compound	symmetry	system	method	remark	result
Zn3SeS2	Cc, no. 9	antisite Se on the Zn sublattice (Se_{Zn}), site at 0.02 0.41 0.01, multiplicity 4, Wyckoff letter a	r2SCAN with HSE06 band edges	-	no. of unpaired electrons for defect charge +2 0.00; no. of unpaired electrons for defect charge +1 1; no. of unpaired electrons for defect charge 0 0.00; no. of unpaired electrons for defect charge -1 1; no. of unpaired electrons for defect charge -2 0.00
BaAl2O7B2	R32, no. 155	Si dopant on a B site (Si_{B})	r2SCAN with HSE06 band edges	-	no. of unpaired electrons for defect charge +1 0.00; no. of unpaired electrons for defect charge 0 1; no. of unpaired electrons for defect charge -1 0.00
CuAu-I ordered In0.5Ga0.5As	-	Fe dopant on a Ga site (Fe_{Ga})	r2SCAN+rVV10 with HSE06 band edges	-	no. of unpaired electrons for defect charge 0 5; no. of unpaired electrons for defect charge -1 4
ScY3O6	R-3, no. 148	Y vacancy (V_{Y})	r2SCAN with HSE06 band edges	-	no. of unpaired electrons for defect charge +1 0.00; no. of unpaired electrons for defect charge 0 1; no. of unpaired electrons for defect charge -1 0.00; no. of unpaired electrons for defect charge -2 1; no. of unpaired electrons for defect charge -3 0.00
scheelite strontium tungsten oxide	-	F dopant on an O site (F_{O})	r2SCAN with HSE06 band edges	-	no. of unpaired electrons for defect charge +1 0.00; no. of unpaired electrons for defect charge 0 1; no. of unpaired electrons for defect charge -1 0.00
h-boron nitride	P63/mmc, no. 194	C dopant on a N site (C_{N})	r2SCAN+rVV10 with HSE06 band edges	further charges may be stable; The perfect crystal gains by a distortion that a defect or a carrier set off in another calculation, so it is probably unstable at 0 K, and these numbers are for the undistorted form	no. of unpaired electrons for defect charge 0 1; no. of unpaired electrons for defect charge -1 0.00
Ag2VO2(AsO4)	P-1	As on V's site	r2SCAN with HSE06 band edges	further charges may be stable	no. of unpaired electrons for defect charge +1 1; no. of unpaired electrons for defect charge 0 0.00
GaBiTeO6	P312, no. 149	Ga vacancy (V_{Ga})	r2SCAN with HSE06 band edges	further charges may be stable	no. of unpaired electrons for defect charge +1 0.00; no. of unpaired electrons for defect charge 0 1; no. of unpaired electrons for defect charge -2 1; no. of unpaired electrons for defect charge -3 0.00